[GGA-PBEsol] Ba2Cu2HfS5(010) surface in C2/m, 5.8 Å slab: work function = 4.02 eV
[SG4] Cd7BiSe8 in Cm, small pair separation: theoretical widest gap near the Fermi level = 0.928 eV, theoretical gap between filled and empty levels = 0.000 eV
[HSE] HfFe5 in F-43m, Al_Fe center (16-fold site), 1 out of 20 (remark: doubtful: it includes the strain energy of another functional's geometry): substitution energy = 0.22 eV
[r²SCAN] YbZn11 in I41/amd, Cd_Zn center (site 1 of 3), 1 out of 22 (remark: doubtful: the average over energy may be far from the value at the Fermi level itself, and can even change the other way): density of states within about 0.4 eV of the Fermi level = 0.973 states/eV per atom
[r²SCAN] ordered K0.8Na0.2At in R-3m: theoretical band gap = 3.47 eV
[r2SCAN+rVV10] τ-Co23B6, As_Co center (next to 3 B), 1 out of 23 (remark: doubtful: it includes the strain energy of another functional's geometry): substitution energy = 1.72 eV
[HSE12] GeTe2 in I-42d, (110) surface, 8.3 Å film: electron affinity = 3.99 eV
[M06-2X] 2H-CuAlO2 in P63/mmc: theoretical widest gap near the Fermi level = 7.392 eV, theoretical gap between filled and empty levels = 7.392 eV
[vdW-DF-cx] ScNi2Al3 in P63/mmc, neutral Al_Ni center, 48-atom cell, μi = μi(pure element) (remark: doubtful: it includes the strain energy of another functional's geometry): formation energy = 1.01 eV
[r2SCAN+rVV10] Ca4IrO6 in R-3c, Nb_Ir center, 1 out of 4: substitution energy = -6.71 eV
[EAM (force field)] Ti13Ni2 in P-1: bulk modulus = 113 GPa
[r²SCAN] Ti2NiAs in P21/m: lattice constant a = 4.994 Å, lattice constant b = 3.564 Å, lattice constant c = 7.087 Å, density = 6.418 g/cm³, mean distance to the nearest neighbour = 2.446 Å, β of the conventional cell = 109.8 °